Task: estimate the RPBE//rev-vdW-DF2 result for the reaction CHC* → C2* + H* on Ru(0001) precovered with 7.9 CO per nm² (1.02 nm² cell) (remark: not checked against measurements).
Answer: energy change of the surface reaction, each species adsorbed on its own 0.80 eV